{"compound": "BaZn", "space_group": "P4/mmm", "method": "r2SCAN", "e-ph resistivity at room temperature (I ∥ ab) [μΩ-cm]": 27.07, "300 K lattice-scattering resistivity along c [μΩ-cm]": 27.07, "electron-phonon coupling constant λ": 0.564, "electron mean free path (EMFP) at room temperature [nm]": 5.311}
{"compound": "RaSr2Se3", "space_group": "P-3m1", "method": "r2SCAN", "volume per atom [A^3/atom]": 34}
{"compound": "Ga2AlAs3", "space_group": "C2221", "method": "AM05", "theoretical bandgap [eV]": 0.9}
{"compound": "WMoGeSi3", "space_group": "P4/mmm", "method": "MS-B86bl", "volume per atom [A^3/atom]": 14}
{"compound": "RbRhF6", "space_group": "R-3m", "method": "HSEsol", "net magnetization [μB per atom]": 0.2}
{"compound": "Ti3In", "space_group": "I4/mmm", "system": "+2% uniaxial strain along [001], other dimensions held", "method": "HSE06", "remark": "without LO-TO splitting", "highest optical phonon frequency at Γ [cm-1]": 280}
{"compound": "Rb2MoCl4Br2", "space_group": "I4/mmm", "method": "PET-OMat-S (machine-learned potential)", "elastic stiffness constant C44 [GPa]": 5.47, "ν (Hill average)": 0.308, "speed of sound (longitudinal, polycrystalline) [km s⁻¹]": 2.179, "polycrystalline shear wave velocity [km s⁻¹]": 1.148, "θD^el [K]": 120.4}
{"compound": "W2IrPt", "space_group": "Cmmm", "method": "LDA", "volume per atom [A^3/atom]": 15}